Calculated properties

Crystal, Symmetry, Case, Method, Remark, Result
isolated slab with 6 metal-atom layers built from bulk antipolar Pbca Hf0.5Zr0.5O2 in the (001) orientation, -, "indexed on a 10.0 × 5.2 × 5.1 Å cell, Hf and Zr in alternate planes, bare, doped with 1 Ti for Hf per 53 Å² cell, dopants in the outermost cation layer", r2SCAN+rVV10, not checked against measurements, solution energy (taking up rutile TiO2 and giving off monoclinic HfO2) -0.608 eV per Ti; change on doping in the vacuum-level step (face near the dopants minus far face) 0.09 eV
amorphous 3:1:2 indium-gallium-zinc oxide, -, "O atom (bonded to 3 In; 3.22 Å from the defect) at interstitial H (charge -1; as H on metal; nearest metals Zn at 1.7 Å, In at 1.8 Å, In at 2.8 Å, In at 2.8 Å and Ga at 3.4 Å)", r²SCAN, such values missed their lab check; a learned potential made the glass; usually not the lowest form at this charge, quadrupole coupling C_Q of ¹⁷O 4.59 MHz; field-gradient asymmetry η 0.56
clean Ge(111)-(2×2) with adatoms, -, "reaction H2Se(g) → SeH* + H* (dissociative adsorption; SeH goes to the Ge adatom and H to the Ge rest atom) at an adatom and the nearest rest atom (bare Ge and bare Ge), slab model with a 1.66 nm² lateral cell", r2SCAN+rVV10, -, zero-point correction to the activation barrier (from the adsorbed state) -0.03 eV; zero-point correction to the transition-state energy (relative to the separated reactants) 0.00 eV; zero-point correction to the adsorption energy before reaction 0.03 eV; zero-point correction to the reaction energy (from the separated reactants to the product) 0.06 eV
bare Mo(110), -, "band of the rock of CH3 bonded to C (4 modes per cell) at the reacting site after the step Ru(dmbd)(CO)3 → Ru(dmbd)(CO)2* + CO* (dmbd = 2,3-dimethylbutadiene), 1.1 nm² cell", r2SCAN+rVV10, such values missed their lab check in r2SCAN+rVV10; the product may have lower forms, harmonic wavenumber (intensity-weighted mean) 1027 cm-1; harmonic wavenumber with D in place of H 845 cm-1
amorphous In-Ga-Zn oxide (In:Ga:Zn = 1:2:1), -, "Ga atom (neighbours O at 1.81, 1.83 and 1.86 Å; H at 1.61 Å; nearest metal Ga at 2.82 Å; 1.61 Å from the defect) at an O vacancy holding two H (charge 0; as two H on metals; the missing O was bonded to 2 Ga and 1 Zn; nearest metals Zn at 1.7 Å, Ga at 1.9 Å, Ga at 2.1 Å, Ga at 3.1 Å and Zn at 3.3 Å)", LAK ΔSCF on r2SCAN geometries, not checked against measurements; a learned potential made the glass, core-level Ga 2p binding-energy shift (relative to its element's mean in the defect-free film) -0.15 eV
α-PbO2-type TiO2 with 1 Ce for Ti in 16 formula units, -, "stress-free, space group C2", r2SCAN+rVV10, not checked against measurements; the α-PbO2-type cell's phonons weren't tested, shortest lattice constant 4.600 Å; middle lattice constant 4.924 Å; longest lattice constant 5.518 Å; volume per formula unit 31.24 Å³; largest displacement from an ideal site 0.35 Å
amorphous ternary oxide containing indium and gallium in a mole ratio of 1 to 5, -, "O atom (bonded to 1 In and 2 Ga at 1.87 to 2.08 Å), quenched sample no. 3, free of defects", LAK on r2SCAN geometries, such values missed their lab check; a learned potential made the glass, quadrupole coupling C_Q of ¹⁷O 6.00 MHz
ligand exchange Hf(N(CH3)2)4 + SiH2I2 → Hf(N(CH3)2)3I + SiH2IN(CH3)2 in the gas phase, -, -, transition-state theory with Eckart tunneling on PBE0-D3(BJ)//ωB97X-D3(BJ), "not checked against measurements; overstated, as the saddle lies below the reactants", "log10 of the rate constant in cm³ molecule⁻¹ s⁻¹ (100 °C, high-pressure limit) -14.3; log10 of the rate constant in cm³ molecule⁻¹ s⁻¹ (200 °C, high-pressure limit) -14.9; log10 of the rate constant in cm³ molecule⁻¹ s⁻¹ (300 °C, high-pressure limit) -15.3; log10 of the rate constant in cm³ molecule⁻¹ s⁻¹ (400 °C, high-pressure limit) -15.5"
reaction Ti(CH3)Cl3* → Ti(CH2)Cl3* + H* on Al-terminated γ-TiAl(110) precovered with 8.8 H per nm², -, slab area 1.37 × 10⁻¹⁴ cm² per cell, harmonic transition-state theory on r2SCAN+rVV10//rev-vdW-DF2, "the same calculation in rev-vdW-DF2 missed its lab check on clean surfaces' barriers; the slab's lower magnetic state isn't used; may be too fast, as any rise to the separated fragments isn't counted", "log10 of the reaction probability per collision from the gas (300 °C, if the layer doesn't block it) 0.0"
clean Ge(001)-(2×1) surface, -, "reaction Si3H8(g) → SiH(SiH3)2* + H* (dissociative adsorption; SiH(SiH3)2 goes to the Sn atom and H to the Ge atom) at the two atoms of one dimer (bare Ge and bare Sn), slab model with a 2.56 nm² lateral cell", r2SCAN+rVV10, the saddle covers only part of the step, zero-point correction to the activation barrier (from the adsorbed state) -0.03 eV; zero-point correction to the transition-state energy (relative to the separated reactants) -0.03 eV
amorphous 3:2:1 indium-gallium-zinc oxide, -, "O atom (neighbours Ga at 1.88 Å (which has 4 O), Zn at 2.07 Å (4 O), In at 2.10 Å (4 O), Zn at 2.49 Å (5 O); 2.48 Å from the defect) at an O vacancy (charge +2; the missing O was bonded to 1 In, 1 Ga and 2 Zn; nearest metals In at 2.2 Å, Zn at 2.3 Å, Ga at 2.5 Å, Zn at 2.6 Å and In at 3.6 Å)", LAK with a full core hole on r2SCAN geometries, such values missed their lab check; a learned potential made the glass; includes a lasting rearrangement of the glass, shift of the onset of the O K-edge absorption (relative to the same atom without the defect) -0.04 eV; shift of the centroid of the O K-edge absorption (relative to the same atom without the defect) -0.40 eV
Ti5Si3 (pentatitanium trisilicide), "P6_3/mcm, hexagonal", "N bound to the Ti vacancy, ground-state Ti vacancy site, 5 Ti around N, vacancy formation counted, N referenced to gas-phase N2, removed Ti to the element", r2SCAN+rVV10 on rescaled r2SCAN geometries, not checked against measurements; a site further from the vacancy may bind it more, solution energy (without zero-point energy) 0.04 eV; solution energy (with zero-point energy from r2SCAN) 0.05 eV
C-type scandia, -, "interstitial arsenic, most stable configuration on the diffusion path", PBEsol, not checked against measurements, "relaxation volume (charge -1, Fermi level at the valence band top) 19.5 Å³; relaxation volume (charge -1, Fermi level at the conduction band bottom) 18.5 Å³"
argutite (germania), -, "interstitial hydrogen adjacent to a germanium vacancy, charge -3, Cs symmetry, local vibrational mode: the highest of 2, mainly a stretch of O-H", r²SCAN, -, isotope shift of the harmonic wavenumber (D in place of the defect's H) -915.6 cm-1; harmonic H/D wavenumber ratio (D in place of the defect's H) 1.373; isotope shift of the harmonic wavenumber (¹⁸O in place of ¹⁶O at an O 0.99 Å from the defect's H) -11.1 cm-1
ZnSe (zinc selenide), -, "interstitial hydrogen adjacent to nitrogen replacing selenium, ground-state structure at each charge state q", r²SCAN, not checked against measurements, lowest principal value of the elastic dipole (positive if it expands the crystal) (charge 0) -6.6 eV; middle principal value of the elastic dipole (positive if it expands the crystal) (charge 0) -6.6 eV; highest principal value of the elastic dipole (positive if it expands the crystal) (charge 0) -0.9 eV
bixbyite indium(III) oxide, "Ia-3, cubic", "iridium replacing indium, on In bonded to 6 O at 2.18 Å on average, magnetization 1 μB per cell at charge +1 and 0 μB per cell at charge 0", r²SCAN, this method missed its lab check, transition level above valence band (+1/0) 1.56 eV; transition level below conduction band (+1/0) 0.11 eV